{"formula": "Sr2MgAu3Al4", "sg": "P-4m2", "case": "neutral Sr interstitial, 30 atoms/cell", "xc": "DFT-PBEsol", "DOS near E_F (about ±0.4 eV) [states/eV per atom]": 0.440}
{"formula": "TiMo3S2Se6", "sg": "Cm", "case": "Bi substituting for S (next to 1 Mo and 2 Ti), 1 in 4", "xc": "HSE06+D3(BJ)", "DOS near E_F (about ±0.4 eV) [states/eV per atom]": 0.211}
{"formula": "VCr3", "sg": "Cmcm", "case": "neutral C interstitial defect, 32 atoms/cell", "xc": "DFT-PBEsol", "DOS near E_F (about ±0.4 eV) [states/eV per atom]": 0.644}
{"formula": "InGa3N2As2", "sg": "P3m1", "case": "(11-20) surface, 3.6-Å-thick slab", "xc": "DFT (r2SCAN)", "ionization potential [eV]": 5.56}
{"formula": "LaYAu4", "sg": "P4/mmm", "case": "(110) surface, 10.6-Å-thick slab", "xc": "hybrid DFT (HSE06)", "calculated band gap [eV]": 0.00}
{"formula": "ThCrS3", "sg": "Pnma", "case": "(001) surface, 8.8-Å-thick slab", "xc": "HISS", "remark": "not the ground state", "ionization potential [eV]": 5.00}
{"formula": "Ti2Al", "case": "(010) film, about 9 Å thick, with cadmium in place of the outermost aluminum", "xc": "DFT (r2SCAN)", "remark": "doubtful", "E_vac − E_F [eV]": 4.48}
{"formula": "CsAuH3", "sg": "I4/mmm", "case": "(100) surface, 6.2-Å-thick slab", "xc": "HSEsol", "calculated band gap [eV]": 4.35}
{"formula": "ZrRh3Ge2", "sg": "P63/mmc", "case": "(10-10) surface, 11.0-Å-thick slab", "xc": "DFT (LDA)", "DOS near E_F (about ±0.2 eV) [states/eV per atom]": 0.472}
{"formula": "Sc3Pt2Sn3", "sg": "P-62m", "xc": "PET-OMat-S (machine-learned potential)", "Hill-averaged shear modulus G_H [GPa]": 41.95, "VRH Young's modulus [GPa]": 108.8, "c11 [GPa]": 149.4, "c12 [GPa]": 58.26, "c13 [GPa]": 70.81, "c33 [GPa]": 108.0}
{"formula": "Ti2W2C3", "sg": "C2/m", "case": "(110) surface, 8.7-Å-thick slab", "xc": "DFT (r2SCAN)", "E_vac − E_F [eV]": 3.26}
{"formula": "HfMoCr4", "sg": "F-43m", "case": "neutral vacancy on the Hf sublattice, 24 atoms/cell", "xc": "vdW-DF", "DOS near E_F (about ±0.4 eV) [states/eV per atom]": 0.863}